Computed values

Calculations on AuAg5 (space group P4/mmm, #123) with mBEEF yield a computed bandgap of 0.0 eV.